Computed values

compound; space group; system; method; result
ordered InAs0.25P0.25Sb0.5; Cm, no. 8; shear strain of +3.6% between the [010] and [100] directions; GGA-PBEsol; "total energy per atom referenced to zero strain 2.257 meV atom⁻¹; shear stress component 0.662 GPa"
Sc2AlGaN4; C2/m; +2.4% biaxial strain in the (001) plane; DFT-LDA; "total energy per atom referenced to zero strain 12.95 meV atom⁻¹; mean in-plane stress σ_∥ (positive = tensile) 8.385 GPa"